- FeCo5Ni2 [#139], (100) facet, 5.2 Å slab: r²SCAN+rVV10 magnetic moment per atom 1.78 μB/atom
- Cr23C6 [Fm-3m]: DFT-HSE06 enthalpy of formation 0.78 eV per atom; vs measured: formation enthalpy = -87.2 kcal/mol (298 K)
- La2TiMn3B4 [#21]: MACE-MPA-0 (machine-learned potential) V/N 14.3 Å3/atom
- CoCuSn2 [#187], (11-20) facet, 6.0 Å slab: DFT-HSE06 calculated band gap 0.00 eV
- Ag3AsS4 [#121], (100) facet, 5.6 Å slab: optPBE-vdW electron affinity χ 4.49 eV
- Zr3RuRh2 [#123]: DFT (LDA) DOS within ~0.4 eV of EF 0.813 states/eV per atom
- Hf2Zr3S7Se3 [#8], two-dimensional (2D) nanosheet, thickness 1 layer: rVV10 cleaving energy 0.37 J/m^2
- delafossite CuGaO2 [R-3m], Hg substituting for Ga, 25% Hg: DFT-PBEsol (remark: doubtful) net spin magnetization integrated over the cell 0.377 μB, largest local spin magnetic moment μ_spin 0.046 μB
- TiCl2 [#160], two-dimensional (2D) nanosheet, 4 ML: rVV10 (remark: doubtful) ionisation energy 4.47 eV
- LaAu4 [#139], (001) facet, 7.2 Å slab: TM DOS within ~0.2 eV of EF 0.430 states/eV per atom
- CsLi2Sb [#59], (100) facet, 14.3 Å slab: DFT-r2SCAN surface energy σ 0.46 J/m^2
- LaPdSb2, (100) film, about 9 Å thick, with As for the outermost Sb: DFT-HSE06 calculated band gap 0.00 eV
- Sr3LaTaAl3O12 [#38], neutral V_{Al} (site 2 of 2), 40-atom host supercell, chemical potentials taken from the elemental phases: MACE-MPA-0 (machine-learned potential) formation energy E_f 11.92 eV
- Ge2SnF8, two-dimensional (2D) nanosheet: r²SCAN+rVV10 ionisation energy 7.36 eV
- MgNiAu6 [#123], Cu_{Ni}, on 1 of 4 sublattice sites: PET-OMat-S (machine-learned potential) substitution energy E_sub -0.44 eV
- RbRuF6 [#166], (11-20) facet, 3.9 Å slab: DFT-HSE06 calculated band gap 3.85 eV